- BiFeO3 (C2/c, monoclinic): r²SCAN+U rms displacement at 298 K (Bi, a) 0.089 Å, rms displacement at 298 K (Bi, b) 0.080 Å, rms displacement at 298 K (Bi, c) 0.084 Å, rms displacement at 298 K (Fe, a) 0.071 Å, rms displacement at 298 K (Fe, b) 0.072 Å, rms displacement at 298 K (Fe, c) 0.069 Å
- CaMg2S3 (P-3m1, trigonal): r²SCAN rms displacement along one axis at 298 K (Ca) 0.085 Å, rms displacement along one axis at 298 K (Mg) 0.099 Å, rms displacement along one axis at 298 K (S) 0.083 Å
- LaS3Yb (Pnma, orthorhombic), temperature: 300 K: r²SCAN frequency below which heat is carried (50%) 41 cm-1, frequency below which heat is carried (90%) 111 cm-1
- Ca3AlAs3 (Pnma): r²SCAN nearest neighbours (Al–As) 2.50 Å, nearest neighbours (Ca–As) 2.91 Å
- F2SSi (Pnna, orthorhombic): r²SCAN+rVV10 (remark: has imaginary modes; without LO-TO splitting) highest zone-center phonon 969 cm-1
- CdMgTe2 (Amm2, orthorhombic): r²SCAN+rVV10 formation energy -0.70 eV/atom
- C8H8CaO8 (P-1, triclinic), electrons in the conduction band: r²SCAN+SOC highest power factor over relaxation time (300 K) 4.7 ×10¹⁰ W/(m K² s), highest power factor over relaxation time (600 K) 9.9 ×10¹⁰ W/(m K² s), highest power factor over relaxation time (900 K) 13 ×10¹⁰ W/(m K² s)
- Au2O7Se2 (Pba2, orthorhombic), hole-type charge carriers: r²SCAN+SOC (remark: The undoped crystal's own electrons and holes change the coefficient by 10 μV/K or more up to 10¹⁸ per cm³ at 900 K, and the second set's often at heavier doping and lower temperature too. Those values hang on the gap, and on giving electrons and holes the same relaxation time. r2SCAN usually makes a gap too narrow. HSE06 gives these bands a gap of 3.03 eV; The holes are so heavy that they may hop rather than move in bands, which the calculation assumes) Seebeck coefficient at 900 K (doping 1e+18 per cm³) 790 μV/K, Seebeck coefficient at 900 K (doping 1e+19 per cm³) 623 μV/K, Seebeck coefficient at 900 K (doping 1e+20 per cm³) 424 μV/K, Seebeck coefficient at 900 K (doping 1e+21 per cm³) 221 μV/K
- Cu2BeSiS4 (I-42m), holes: HSE06+SOC highest power factor over relaxation time (300 K) 9.8 ×10¹⁰ W/(m K² s), highest power factor over relaxation time (600 K) 34 ×10¹⁰ W/(m K² s), highest power factor over relaxation time (900 K) 59 ×10¹⁰ W/(m K² s)
- tetragonal SeTl (I4/mcm, tetragonal), temperature: 300 K: r²SCAN+rVV10 lattice thermal conductivity within one 100 nm grain (a) 0.33 W/(m K), lattice thermal conductivity within one 100 nm grain (b) 0.33 W/(m K), lattice thermal conductivity within one 100 nm grain (c) 0.88 W/(m K)
- Sr2VO4Cl (Pbcm), at 600 K: r²SCAN frequency below which heat is carried (50%) 58 cm-1, frequency below which heat is carried (90%) 252 cm-1
- IrO4Sc (P2_1/c, monoclinic): r²SCAN mean phonon frequency (Sc) 255 cm-1, mean phonon frequency (Ir) 198 cm-1, mean phonon frequency (O) 457 cm-1
- Sn3Ge (P-4m2): r²SCAN thermal pressure at 300 K (a) 0.95 MPa/K, thermal pressure at 300 K (b) 0.95 MPa/K, thermal pressure at 300 K (c) 0.94 MPa/K
- Ag2BFO2 (Cmcm, orthorhombic), hole-type charge carriers: HSE06+SOC Seebeck coefficient at 600 K (doping 1e+18 per cm³) 736 μV/K, Seebeck coefficient at 600 K (doping 1e+19 per cm³) 537 μV/K, Seebeck coefficient at 600 K (doping 1e+20 per cm³) 339 μV/K, Seebeck coefficient at 600 K (doping 1e+21 per cm³) 142 μV/K
- MgSeO3·2H2O (P2_1/c, monoclinic), hole-type charge carriers: r²SCAN+SOC (remark: The holes are so heavy that they may hop rather than move in bands, which the calculation assumes) Seebeck coefficient at 600 K (doping 1e+18 per cm³) 803 μV/K, Seebeck coefficient at 600 K (doping 1e+19 per cm³) 604 μV/K, Seebeck coefficient at 600 K (doping 1e+20 per cm³) 406 μV/K, Seebeck coefficient at 600 K (doping 1e+21 per cm³) 213 μV/K
- BaGeO4Sr (P2_12_12_1, orthorhombic), electrons in the conduction band: HSE06+SOC Seebeck coefficient at 300 K (doping 1e+18 per cm³) -374 μV/K, Seebeck coefficient at 300 K (doping 1e+19 per cm³) -186 μV/K, Seebeck coefficient at 300 K (doping 1e+20 per cm³) -55 μV/K
- CaAgAs (P-62m): HSE06+SOC undoped carriers of each sign (300 K) 8.5e+17 per cm³, undoped carriers of each sign (600 K) 3.6e+18 per cm³, undoped carriers of each sign (900 K) 7.7e+18 per cm³
- MgO3Si post-perovskite, electrons in the conduction band: r²SCAN+SOC Seebeck coefficient at 900 K (doping 1e+18 per cm³) -520 μV/K, Seebeck coefficient at 900 K (doping 1e+19 per cm³) -324 μV/K, Seebeck coefficient at 900 K (doping 1e+20 per cm³) -145 μV/K
- B2LaRh3 (P6/mmm, hexagonal): r²SCAN rms displacement along one axis at 0 K (La) 0.037 Å, rms displacement along one axis at 0 K (Rh) 0.036 Å, rms displacement along one axis at 0 K (B) 0.064 Å
- As2BCs3 (C2/c, monoclinic): r²SCAN and r²SCAN+rVV10 static dielectric constant 8.3
- NY5 (R-3m, rhombohedral): r²SCAN highest phonon frequency 384 cm-1, mean phonon frequency 161 cm-1, Debye temperature of the mean phonon frequency 310 K, widest phonon gap 48 cm-1, zero point energy 30.0 meV/atom, isochoric specific heat at 298 K 0.306 J/(g K)
- LaN5Si3 (P2_12_12_1, orthorhombic): r²SCAN percent change of axes for 1 percent of volume (a) 0.25, percent change of axes for 1 percent of volume (b) 0.25, percent change of axes for 1 percent of volume (c) 0.50
- LaVO4 (P21/c), holes: HSE06+SOC Seebeck coefficient at 600 K (doping 1e+18 per cm³) 758 μV/K, Seebeck coefficient at 600 K (doping 1e+19 per cm³) 560 μV/K, Seebeck coefficient at 600 K (doping 1e+20 per cm³) 362 μV/K, Seebeck coefficient at 600 K (doping 1e+21 per cm³) 173 μV/K
- C3N6Pu2 (C2/m, monoclinic): r²SCAN (remark: without LO-TO splitting) highest zone-center phonon 2049 cm-1
- Ba2HfO6Zr (Fm-3m, cubic), temperature: 300 K: r²SCAN frequency below which heat is carried (50%) 119 cm-1, frequency below which heat is carried (90%) 290 cm-1
- Cu2O4Zn (I4_1/amd, tetragonal), hole-type charge carriers: r²SCAN+SOC (remark: The undoped crystal's own electrons and holes change the coefficient by 10 μV/K or more up to 10¹⁹ per cm³ at 600 K and up to 10²⁰ at 900 K, and the second set's often at heavier doping and lower temperature too. Those values, of which some even have their sign reversed, hang on the gap, and on giving electrons and holes the same relaxation time. r2SCAN usually makes a gap too narrow. HSE06 gives these bands a gap of 2.26 eV) Seebeck coefficient at 300 K (doping 1e+18 per cm³) 807 μV/K, Seebeck coefficient at 300 K (doping 1e+19 per cm³) 609 μV/K, Seebeck coefficient at 300 K (doping 1e+20 per cm³) 411 μV/K, Seebeck coefficient at 300 K (doping 1e+21 per cm³) 215 μV/K
- MnFe2Sb2(PO4)6 (R-3): r²SCAN+U vibrational free energy (50 K) 92 meV/atom, vibrational free energy (100 K) 91 meV/atom, vibrational free energy (200 K) 83 meV/atom, vibrational free energy (298 K) 70 meV/atom, vibrational free energy (600 K) -3 meV/atom, vibrational free energy (1000 K) -152 meV/atom
- CrO9Sb2Sr3 (P-3m1, trigonal): r²SCAN+U (remark: has imaginary modes) most imaginary phonon frequency -137 cm-1
- Ge2O5Sr (Cmce, orthorhombic), temperature: 600 K: r²SCAN median speed (heat carriers along the best direction) 2.4 km/s, median lifetime (heat carriers along the best direction) 0.63 ps
- D019 InTi3 (P6_3/mmc, hexagonal): r²SCAN resistivity at 300 K 72.0 μΩ cm
- AgF5V (C2/c, monoclinic): r²SCAN+U energy above hull 0.0 meV/atom, density 4.11 g/cm³
- BaPtAs2 (Cmcm): r²SCAN highest phonon frequency 217 cm-1